Compound, Space group, System, Functional, Result
Hg3In3As2PSe3, Cm, +1.5% biaxial strain in the (010) plane, PBEsol, lowest optical phonon frequency at Γ (imaginary shown as negative) 30.00 cm-1
ScTiMo4, F-43m, -, SOGGA, theoretical E_gap 0.0 eV